DFT results

We ran r2SCAN+rVV10 on Pa-3 PtP2(110) on Fd-3m Si(110), fit 3 and found that its W_sep is 2.74 J m-2, its closest atomic contact across the interface is 2.25 angstrom and its interfacial dipole is -0.0248 eV.